Computed values

## SrPbBiTaO6 [Amm2], Amm2 order with 0% unlike pairs
PBEsol results
energy relative to the Amm2 order with 100% unlike pairs: -4.321 meV/atom